Task: estimate the DFT-PBEsol result for bcc Mo Σ5 (210)[001] symmetrical tilt grain boundary with Al impurity (one solute atom per 0.89 nm²) (remark: the same calculation in r2SCAN missed its lab check).
Answer: solute binding energy at the most stable site relative to a substitutional site in bulk Mo, negative if bound -0.19 eV

Task: estimate the DFT-r2SCAN result for P at the coincidence boundary between Mo (110) and Ru (0001) (substituting on the most compressed Mo site, one solute atom per 1.05 nm², matched at 15:16 surface cells, rotated by 24.7°, Ru strained by 3% and 0.9%) (remark: not checked against measurements; an idealized interface, with no sites tried inside the Ru).
Answer: solute binding energy relative to a substitutional site in bulk Mo, negative if bound -0.62 eV